bare TiN(100) slab, reaction [C7H6O]* + Mo(CO)6 → [C7H6O]Mo(CO)5* + CO at a full inhibitor layer of benzaldehyde (bound by benzaldehyde → benzaldehyde*; 2.2 per nm²), less one molecule per cell,, 1.78 nm² surface unit cell by rev-vdW-DF2//r2SCAN+rVV10 (remark: not checked against measurements; its electronic state is in doubt) => reaction energy with the products still adsorbed, referenced to the separated reactants -0.22 eV, overall reaction energy, separated reactants to separated products 0.06 eV
low-cristobalite SiO₂(101) carrying 4.9 surface-bound OCH₃ species per nm², reaction OMe* + HfCl4 → Cl* + HfCl3(OMe), 1.63 nm² surface unit cell by rev-vdW-DF2//r2SCAN+rVV10 (remark: not checked against measurements) => reaction energy with the products still adsorbed, referenced to the separated reactants 0.28 eV, overall reaction energy, separated reactants to separated products 0.32 eV, energy of desorption of the volatile product 0.04 eV
bare (111) face of copper, reaction C5H9O2* → C5H9O* + O* at a full inhibitor layer of pivalic acid (bound by tBuCOOH → C5H9O2* + ½ H2; 3.4 per nm²), 1.48 nm² surface unit cell by rev-vdW-DF2//r2SCAN+rVV10 (remark: r2SCAN+rVV10 missed its lab check on layers' densities and losses; other bonds change too; the products may lie far above their lowest places) => ΔE_rxn to the adsorbed products 1.62 eV
a-HfO₂ (6.7 OH/nm²), reaction C4H11O3Si* + H* → C4H10 + H2O3Si* at a full inhibitor layer of butyltrihydroxysilane (bound by Si(nBu)(OH)3 + OH* → SiC4H11O3* + H2O; 4.2 per nm²), 1.19 nm² surface unit cell by HSE06-D3(BJ)//r2SCAN+rVV10 (remark: r2SCAN+rVV10 missed its lab check on layers' densities and losses; one patch of a glass that a learned potential made; other bonds change too) => ΔE_rxn to the adsorbed products 0.41 eV, overall reaction energy to the desorbed, non-interacting products 0.61 eV, energy of desorption of the volatile product 0.20 eV